Computed values

DFT (r2SCAN) run on orthorhombic PrSi (Pnma), (001) surface finished: surface energy σ = 1.08 J/m2
r2SCAN+rVV10 run on rhombohedral (SF6)(SeF6)7 (R-3), (01-12) surface finished: surface energy σ = 0.11 J/m2
r2SCAN+rVV10 run on orthorhombic LiNdBi (Pnma), (102) surface (remark: perhaps lowered by a distortion) finished: surface energy σ = 0.82 J/m2
r2SCAN+rVV10 run on monoclinic K3GeTe3 (C2/c), (010) surface finished: surface energy σ = 0.29 J/m2
r2SCAN+rVV10 run on Sc5O7 (C2/m), (311) surface finished: surface energy σ = 1.23 J/m2
r2SCAN+rVV10 run on triclinic RbSeS4 (P-1), (010) surface finished: surface energy σ = 0.22 J/m2
DFT (r2SCAN) run on rhombohedral ScGa(BO3)2 (R-3), (10-14) surface finished: surface energy σ = 0.91 J/m2
r2SCAN+rVV10 run on tetragonal Cu4HfTe4 (I-42m), (101) surface (remark: may be polar) finished: surface energy σ = 0.68 J/m2
optB86b-vdW run on SnGe2As3 (P-3m1), (01-12) surface finished: surface energy σ = 0.52 J/m2
DFT-PBEsol run on rhombohedral Rb6PdGe2 (R-3m), (01-15) surface finished: surface energy σ = 0.21 J/m2
DFT (r2SCAN) run on tetragonal WMo8 (I4/mmm), (110) surface finished: surface energy σ = 3.04 J/m2
DFT (r2SCAN) run on orthorhombic LaGeSb (Cmcm), (010) surface finished: surface energy σ = 0.82 J/m2
r2SCAN+rVV10 run on Ag2TeSe3 (Cc), (100) surface finished: surface energy σ = 0.55 J/m2
DFT (r2SCAN) run on Ti3Pd7 (C2/m), (31-1) surface finished: surface energy σ = 2.03 J/m2
DFT (r2SCAN) run on cubic ZrZn (Pm-3m), (221) surface finished: surface energy σ = 1.97 J/m2
r2SCAN+rVV10 run on trigonal BaGeTeO6 (P312), (2-1-12) surface finished: surface energy σ = 1.03 J/m2
r2SCAN+D4 run on rhombohedral Ag2HfBr6 (R-3), (02-21) surface finished: surface energy σ = 0.22 J/m2
DFT (r2SCAN) run on tetragonal YCo9Si4 (I4/mcm), (101) surface finished: surface energy σ = 2.28 J/m2
DFT (r2SCAN) run on orthorhombic La3Ni3Si7 (Amm2), (108) surface, spin-paired calculation finished: surface energy σ = 1.36 J/m2
DFT (r2SCAN) run on trigonal ZrTi2O6 (P-31m), (2-1-12) surface finished: surface energy σ = 1.13 J/m2
DFT (r2SCAN) run on cubic Nb2TcOs (Fm-3m), (111) surface finished: surface energy σ = 2.83 J/m2
DFT (r2SCAN) run on tetragonal Mg2Ir5B2As (P4/mbm), (110) surface finished: surface energy σ = 1.12 J/m2
DFT (r2SCAN) run on triclinic Y16Al15SiO48 (P-1), (102) surface finished: surface energy σ = 1.50 J/m2
r2SCAN+rVV10 run on tetragonal Ag2CdSiTe4 (I-42m), (103) surface finished: surface energy σ = 0.44 J/m2